SiC (silicon carbide) (P6_3mc, no. 186), 4H, (11-22)[-1-123] shear, all other stress components relaxed; r2SCAN; deformation energy (21% strain in shear) 230.0 meV per atom; deformation energy (24.5% strain in shear) 301.9 meV per atom; deformation energy (28% strain in shear) 379.0 meV per atom; deformation energy (31.5% strain in shear) 459.3 meV per atom; deformation energy (33.2% strain in shear) 500.2 meV per atom; deformation energy (34.1% strain in shear) 520.4 meV per atom
NiAl (Pm-3m), in biaxial tension in (111), equal strains in the plane, free along its normal; r2SCAN; energy relative to the unstrained crystal at 0.8% in-plane biaxial strain 1.8 meV per atom; energy relative to the unstrained crystal at 2% in-plane biaxial strain 11.2 meV per atom; energy relative to the unstrained crystal at 4% in-plane biaxial strain 42.6 meV per atom; energy relative to the unstrained crystal at 6% in-plane biaxial strain 91.4 meV per atom; energy relative to the unstrained crystal at 8% in-plane biaxial strain 154.6 meV per atom
TaN (tantalum nitride) (P-6m2, no. 187), structure type WC, equal biaxial tensile strain parallel to (11-20), stress-free along the normal; r2SCAN; energy relative to the unstrained crystal at 12% in-plane biaxial strain 587.1 meV per atom; energy relative to the unstrained crystal at 14% in-plane biaxial strain 741.7 meV per atom; energy relative to the unstrained crystal at 16% in-plane biaxial strain 865.0 meV per atom
BN (boron nitride) (F-43m, no. 216), stretched along [100], otherwise unconstrained; r2SCAN; stored elastic energy at 15% elongation 296.4 meV per atom; stored elastic energy at 17.5% elongation 397.5 meV per atom; stored elastic energy at 20% elongation 510.9 meV per atom; stored elastic energy at 22.5% elongation 635.6 meV per atom; stored elastic energy at 25% elongation 770.5 meV per atom
C (carbon) (Fd-3m, no. 227), stretched along [110], otherwise unconstrained; r2SCAN; stored elastic energy at 1% elongation 2.0 meV per atom; stored elastic energy at 2.5% elongation 12.3 meV per atom; stored elastic energy at 5% elongation 46.6 meV per atom; stored elastic energy at 7.5% elongation 99.3 meV per atom; stored elastic energy at 10% elongation 166.8 meV per atom; stored elastic energy at 12.5% elongation 246.3 meV per atom
LiNbO3 (lithium niobate) (R3c, no. 161), LiNbO3-type, uniaxial compression along [0001], other stress components relaxed; r2SCAN; elastic strain energy per atom under a compressive strain of 0.8% 0.5 meV per atom; elastic strain energy per atom under a compressive strain of 2% 2.8 meV per atom; elastic strain energy per atom under a compressive strain of 4% 11.3 meV per atom; elastic strain energy per atom under a compressive strain of 6% 25.7 meV per atom; elastic strain energy per atom under a compressive strain of 8% 46.0 meV per atom; elastic strain energy per atom under a compressive strain of 10% 72.5 meV per atom
SiO2 (P3121), α-quartz structure, in tension along [0001], other stresses relaxed; r2SCAN (remark: past the peak, where the crystal may have given way; past the first instability in r2SCAN); stored elastic energy at 48.8% elongation 1206.1 meV per atom
Rh (Fm-3m), in shear on (110) along [001], other stresses relaxed; r2SCAN (remark: run without spin, though a magnetic state lies lower at the highest stress; past the first instability in r2SCAN); deformation energy (14% strain in shear) 155.1 meV per atom; deformation energy (17.5% strain in shear) 232.3 meV per atom; deformation energy (21% strain in shear) 318.3 meV per atom; deformation energy (24.5% strain in shear) 410.3 meV per atom; deformation energy (28% strain in shear) 502.5 meV per atom; deformation energy (29.8% strain in shear) 547.9 meV per atom
Ta (tantalum) (Im-3m, no. 229), stretched along [110], otherwise unconstrained; r2SCAN (remark: past the first instability in r2SCAN); stored elastic energy at 25% elongation 465.6 meV per atom; stored elastic energy at 27.5% elongation 548.8 meV per atom; stored elastic energy at 30% elongation 634.7 meV per atom; stored elastic energy at 32.5% elongation 722.2 meV per atom; stored elastic energy at 35% elongation 810.3 meV per atom; stored elastic energy at 37.5% elongation 897.9 meV per atom
Nb (niobium) (Im-3m, no. 229), stretched along [110], otherwise unconstrained; r2SCAN (remark: the structure may change to another form before the highest stress; past the first instability in r2SCAN); stored elastic energy at 30% elongation 436.9 meV per atom; stored elastic energy at 32.5% elongation 505.5 meV per atom; stored elastic energy at 35% elongation 574.9 meV per atom; stored elastic energy at 37.5% elongation 644.2 meV per atom; stored elastic energy at 40% elongation 713.3 meV per atom; stored elastic energy at 42.5% elongation 782.0 meV per atom
LiTaO3 (lithium tantalate) (R3c, no. 161), LiNbO3-type, uniaxial strain perpendicular to (10-10), lateral lattice parameters fixed; r2SCAN; stored elastic energy at 9% elongation 48.1 meV per atom; stored elastic energy at 9.4% elongation 51.4 meV per atom; stored elastic energy at 9.8% elongation 54.6 meV per atom; stored elastic energy at 10.5% elongation 60.9 meV per atom; stored elastic energy at 12% elongation 73.1 meV per atom
Si (Fd-3m), in compression along [110], other stresses relaxed; r2SCAN; elastic strain energy per atom under a compressive strain of 0.8% 0.7 meV per atom; elastic strain energy per atom under a compressive strain of 2% 4.5 meV per atom; elastic strain energy per atom under a compressive strain of 4% 18.7 meV per atom; elastic strain energy per atom under a compressive strain of 6% 43.4 meV per atom; elastic strain energy per atom under a compressive strain of 8% 79.3 meV per atom; elastic strain energy per atom under a compressive strain of 10% 126.1 meV per atom
AlN (P63mc), wurtzite structure, in tension along [2-1-13], other stresses relaxed; r2SCAN; stored elastic energy at 26.2% elongation 489.5 meV per atom
CoSi2 (cobalt disilicide) (Fm-3m, no. 225), CaF2-type, under uniaxial tensile stress along [210]; r2SCAN; stored elastic energy at 1% elongation 0.6 meV per atom; stored elastic energy at 2.5% elongation 4.2 meV per atom; stored elastic energy at 5% elongation 16.5 meV per atom; stored elastic energy at 7.5% elongation 35.7 meV per atom; stored elastic energy at 10% elongation 61.0 meV per atom
GaAs (gallium arsenide) (F-43m, no. 216), under uniaxial compression along [100], all other stress components relaxed; r2SCAN; elastic strain energy per atom under a compressive strain of 24% 261.1 meV per atom; elastic strain energy per atom under a compressive strain of 26% 294.2 meV per atom; elastic strain energy per atom under a compressive strain of 28% 327.2 meV per atom
Cu (copper) (Fm-3m, no. 225), pure shear stress on the (001) plane in the [100] direction; r2SCAN; deformation energy (12.2% strain in shear) 38.1 meV per atom